HISS gives an O vacancy near the interface of amorphous HfO2 on monolayer WS2 (4.3 Å into the amorphous HfO2 from interface 2, at a site bonded to 4 Hf) (remark: one site in one model; one charge is only metastable; the same calculation in HSE06 missed its lab check) an Et − EV (+1/0, ML WS2) of 2.80 eV.